Calculated properties

With DFT-PBEsol, we obtain for a neutral Ba vacancy in BaMgAuAg (R3m) (32-atom cell, from the pure elements) a formation enthalpy of 2.70 eV.

Calculations on a neutral Se-site vacancy (next to 4 Ni) in AuNi<sub>5</sub>Se<sub>8</sub> (F-43m, No. 216) (28-atom supercell, referenced to the pure elements) with PET-OMat-S (machine-learned potential) yield a formation enthalpy of 1.65 eV.